Crystal; Space group; Case; Theory; Remark; Result
HfMoN2; Pnnm; -0.5% uniaxial strain along [010]; DFT-PBE; -; electronic density of states near the Fermi level (within about 0.2 eV) 0.435 states/eV per atom
TaPtSe₄; P2/m, No. 10; -; rev-vdW-DF2; -; electronic density of states near the Fermi level (within about 0.2 eV) 0.547 states/eV per atom
AgO; P42/mmc; -0.8% biaxial strain in the (001) plane; DFT-PBE; -; "electronic density of states near the Fermi level (within about 0.2 eV) 0.450 states/eV per atom; mean carrier speed at the Fermi energy 3.505 10⁵ m/s; ΔE vs. the undeformed cell 0.665 meV per atom; average in-plane stress (σxx + σyy)/2 (tensile > 0) -0.797 GPa"
Ti2CAl; R-3m; at 2 GPa; LDA (VWN); -; "electronic density of states near the Fermi level (within about 0.2 eV) 0.381 states/eV per atom; mean carrier speed at the Fermi energy 3.691 10⁵ m/s"
PdIr₃Ge₄; Pm, No. 6; keeping the PdNi₃Ge₄ lattice; LAK; -; electronic density of states near the Fermi level (within about 0.2 eV) 0.309 states/eV per atom
vanadium disilicide (VSi₂); I4/mmm, No. 139; keeping the MoSi₂ lattice; optB88-vdW; -; electronic density of states near the Fermi level (within about 0.2 eV) 0.438 states/eV per atom
BaSrAl₇Ge; P4mm, No. 99; (001) biaxial strain, ε∥ = +3%, ε⊥ = 0; PW91; -; electronic density of states near the Fermi level (within about 0.2 eV) 0.348 states/eV per atom
Cu₇Zn; P2/m, No. 10; uniaxial strain ∥ [100]: -1%; DFT-r2SCAN; -; electronic density of states near the Fermi level (within about 0.2 eV) 0.307 states/eV per atom
KIn₂CAs; P4mm, No. 99; keeping the KIn₂CP lattice; DFT-PBE; doubtful; electronic density of states near the Fermi level (within about 0.2 eV) 0.160 states/eV per atom
SrPbTi₂S₆; P4/mmm, No. 123; 2 GPa; AM05; -; electronic density of states near the Fermi level (within about 0.2 eV) 0.301 states/eV per atom
NbMo; Cmm2, No. 35; (001) biaxial strain, ε = -1%; DFT-PBEsol; -; "electronic density of states near the Fermi level (within about 0.2 eV) 0.625 states/eV per atom; ΔE vs. the undeformed cell 3.670 meV per atom; average in-plane stress (σxx + σyy)/2 (tensile > 0) -3.530 GPa"
ordered TaSi₀.₅Ge₀.₅; Immm, No. 71; -; PW91; -; "electronic density of states near the Fermi level (within about 0.2 eV) 0.471 states/eV per atom; mean carrier speed at the Fermi energy 6.744 10⁵ m/s"
simple cubic elemental bismuth; -; -; WC; -; "electronic density of states near the Fermi level (within about 0.2 eV) 0.554 states/eV per atom; mean carrier speed at the Fermi energy 16.67 10⁵ m/s"
Al₂NAs; R3m, No. 160; -; r²SCAN+rVV10; -; electronic density of states near the Fermi level (within about 0.2 eV) 0.128 states/eV per atom
Si5C4Ge; R3m; -; rev-vdW-DF2; -; electronic density of states near the Fermi level (within about 0.2 eV) 0.192 states/eV per atom
PtNiAl₃; P3m1, No. 156; 8 GPa; DFT (LDA); -; electronic density of states near the Fermi level (within about 0.2 eV) 0.196 states/eV per atom